PBE+D3(BJ) predicts that NiAs-type BaO (P63/mmc) (-0.5% biaxial strain in the (0001) plane) has an energy relative to the unstrained cell of 0.593 meV/atom and a mean in-plane stress, positive in tension of -0.811 GPa.
r²SCAN+rVV10 gives Sc$_{2}$Ge$_{2}$Se$_{2}$S$_{3}$ (P3m1, #156) (-0.5% biaxial strain in the (0001) plane) an energy relative to the unstrained cell of 0.454 meV/atom and a mean in-plane stress, positive in tension of -0.672 GPa.
MACE-MPA-0 (machine-learned potential) predicts that the tantalum niobium carbide TaNbC$_{2}$ (R$\bar{3}$m, #166) (+1.5% uniaxial strain along [0001]) has an energy relative to the unstrained cell of 3.265 meV/atom and a uniaxial stress, positive in tension of 6.167 GPa.
MEAM (force field) predicts that B2 MnNi (+1.2% biaxial strain in the (110) plane) (remark: not the ground state) has an energy relative to the unstrained cell of 2.311 meV/atom and a mean in-plane stress, positive in tension of 2.556 GPa.
GFN1-xTB (tight binding) predicts that the indium gallium aluminum nitride In$_{4}$Ga$_{3}$AlN$_{8}$ (P3m1, #156) (-1.5% biaxial strain in the (11-20) plane, other dimensions held) has an energy relative to the unstrained cell of 4.521 meV/atom and a mean in-plane stress, positive in tension of -3.337 GPa.
r²SCAN predicts that the indium oxide In$_{2}$O$_{3}$ (R$\bar{3}$, #148) (+5.4% shear strain between [0001] and [11-20]) has an energy relative to the unstrained cell of 6.264 meV/atom and a shear stress of 2.747 GPa.
GFN1-xTB (tight binding) predicts that zinc-blende AlP (F-43m) (+1.12% shear strain between [110] and [001]) has an energy relative to the unstrained cell of 0.411 meV/atom and a shear stress of 0.546 GPa.
PET-OMat-S (machine-learned potential) predicts that the Fe-Co-Pt-Ni compound FeCoPtNi (Pmmm, #47) (+1.6% biaxial strain in the (010) plane) has an energy relative to the unstrained cell of 4.154 meV/atom and a mean in-plane stress, positive in tension of 3.255 GPa.
MACE-MPA-0+D3(BJ) (machine-learned potential) gives stannite-type Cu$_{2}$HgSnSe$_{4}$ (+2.25% shear strain between [001] and [110]) an energy relative to the unstrained cell of 0.899 meV/atom and a shear stress of 0.527 GPa.
GGA-PBEsol gives ZnGeN$_{2}$ (R$\bar{3}$m, #166) (+1.5% biaxial strain in the (10-10) plane) an energy relative to the unstrained cell of 5.531 meV/atom and a mean in-plane stress, positive in tension of 5.995 GPa.
PET-OMAD-S (machine-learned potential) predicts that elpasolite Cs2LiLaCl6 (Fm-3m) (+0.75% shear strain between [001] and [110]) has an energy relative to the unstrained cell of -1.136 meV/atom and a shear stress of -0.201 GPa.
MACE-MPA-0 (machine-learned potential) gives Ti5Ga4 (P63/mcm) (+3% uniaxial strain along [0001], other dimensions held) an energy relative to the unstrained cell of 9.105 meV/atom and a uniaxial stress, positive in tension of 5.842 GPa.
r²SCAN+rVV10 predicts that InGaSeTe (P$\bar{3}$m1, #164) (+2% biaxial strain in the (0001) plane, other dimensions held) has an energy relative to the unstrained cell of 6.123 meV/atom and a mean in-plane stress, positive in tension of 1.649 GPa.
GFN1-xTB (tight binding) gives the cobalt nickel silicide CoNi$_{3}$Si$_{8}$ (Pmmm, #47) (+2% biaxial strain in the (001) plane) an energy relative to the unstrained cell of 4.981 meV/atom and a mean in-plane stress, positive in tension of 2.546 GPa.
rigid-ion Morse (force field) predicts that the magnesium zinc tin oxide MgZnSn$_{2}$O$_{6}$ (Pm, #6) (+1.5% uniaxial strain along [010]) has an energy relative to the unstrained cell of 0.797 meV/atom and a uniaxial stress, positive in tension of 1.489 GPa.
r²SCAN gives monoclinic K$_{2}$SnBr$_{6}$ (-1% biaxial strain in the (001) plane) an energy relative to the unstrained cell of 0.328 meV/atom and a mean in-plane stress, positive in tension of -0.126 GPa.
PET-OMAD-S (machine-learned potential) gives the cadmium mercury telluride Cd$_{2}$HgTe$_{3}$ (I$\bar{4}$m2, #119) (-2.4% biaxial strain in the (001) plane, other dimensions held) an energy relative to the unstrained cell of 11.18 meV/atom and a mean in-plane stress, positive in tension of -2.303 GPa.
GGA-PBE gives GeSi3O8 (Cmmm) (-2.25% uniaxial strain along [010], other dimensions held) (remark: doubtful) an energy relative to the unstrained cell of 7.817 meV/atom.
r²SCAN predicts that the cadmium mercury selenide CdHgSe$_{2}$ (R3m, #160) (-1% biaxial strain in the (0001) plane) has an energy relative to the unstrained cell of 1.661 meV/atom and a mean in-plane stress, positive in tension of -0.846 GPa.
GGA-PBE predicts that thortveitite-type Mg$_{2}$As$_{2}$O$_{7}$ (+2% uniaxial strain along [100]) has an energy relative to the unstrained cell of 1.347 meV/atom and a uniaxial stress, positive in tension of 1.851 GPa.
BLYP gives Heusler LiIrGa$_{2}$ (+3% biaxial strain in the (001) plane) (remark: doubtful) an energy relative to the unstrained cell of 5.170 meV/atom.
PET-OMat-S (machine-learned potential) gives L12 AuCu3 (Pm-3m) (+1.6% biaxial strain in the (001) plane) an energy relative to the unstrained cell of 2.208 meV/atom and a mean in-plane stress, positive in tension of 1.560 GPa.
SevenNet-0 (machine-learned potential) predicts that 19H-SiC (P3m1, #156) (-0.5% biaxial strain in the (10-10) plane) has an energy relative to the unstrained cell of 0.692 meV/atom and a mean in-plane stress, positive in tension of -2.131 GPa.
RPBE predicts that the hafnium titanium oxide HfTiO$_{4}$ (I$\bar{4}$m2, #119) (+3% uniaxial strain along [001], other dimensions held) has an energy relative to the unstrained cell of 6.965 meV/atom and a uniaxial stress, positive in tension of 5.859 GPa.
PBE+D3(BJ) gives the zirconium platinum sulfide ZrPtS$_{4}$ (C2/m, #12) (+1.5% biaxial strain in the (100) plane) an energy relative to the unstrained cell of 3.613 meV/atom and a mean in-plane stress, positive in tension of 1.973 GPa.
MACE-MPA-0+D3(BJ) (machine-learned potential) gives NbOI$_{2}$ (C2, #5) (-1% uniaxial strain along [001]) an energy relative to the unstrained cell of 0.598 meV/atom and a uniaxial stress, positive in tension of -0.701 GPa.
GGA-PBE gives the cadmium zinc oxide CdZn$_{3}$O$_{4}$ (Cm, #8) (+2.25% biaxial strain in the (001) plane) an energy relative to the unstrained cell of 6.192 meV/atom and a mean in-plane stress, positive in tension of 3.404 GPa.
SevenNet-0 (machine-learned potential) gives SnGe$_{3}$O$_{8}$ (C2/m, #12) (-0.5% biaxial strain in the (001) plane) an energy relative to the unstrained cell of 0.509 meV/atom and a mean in-plane stress, positive in tension of -1.562 GPa.
GGA-PBE predicts that a 2D form of gallium sulfide GaS (+2.4% biaxial strain in its plane) has an energy relative to the unstrained cell of 9.114 meV/atom and a mean in-plane stress, positive in tension of 2.173 N/m.
DFT-LDA predicts that Mg$_{3}$SeTe$_{2}$ (Imm2, #44) (+2.25% biaxial strain in the (010) plane) has an energy relative to the unstrained cell of 5.834 meV/atom and a mean in-plane stress, positive in tension of 1.497 GPa.
PET-OMat-S (machine-learned potential) predicts that the lithium iron nitride Li$_{3}$FeN$_{2}$ (Ibam, #72) (-2.4% uniaxial strain along [010]) has an energy relative to the unstrained cell of 3.536 meV/atom and a uniaxial stress, positive in tension of -5.226 GPa.
rigid-ion Morse (force field) gives pyrophanite (MnTiO3) (R-3) (+1.12% shear strain between [1-100] and [11-20]) an energy relative to the unstrained cell of 0.399 meV/atom and a shear stress of 1.013 GPa.